[DFT-PBE] Pb2ZrTiO6 (I4mm, No. 107), N_{O} (site 1 of 3), with 16.7% nitrogen: net spin magnetic moment per cell = 0.989 Bohr magnetons, maximum spin magnetic moment on a single atom = 0.550 Bohr magnetons
[DFT-PBE] RbNiCl3 (P63/mmc, No. 194), neutral V_{Rb}, simulation box of 30 atoms: net spin magnetic moment per cell = 11 Bohr magnetons, maximum spin magnetic moment on a single atom = 1.302 Bohr magnetons
[DFT-PBE] cubic WO3, neutral H_{i}, simulation box of 32 atoms: net spin magnetic moment per cell = 1 Bohr magnetons
[DFT-r2SCAN] In4Ga3AlN8 (P3m1, No. 156), neutral In_{i}, simulation box of 48 atoms (remark: doubtful: the moment doesn't fit the electron count, so bands are partly filled on this k-mesh): net spin magnetic moment per cell = 0.888 Bohr magnetons, maximum spin magnetic moment on a single atom = 0.127 Bohr magnetons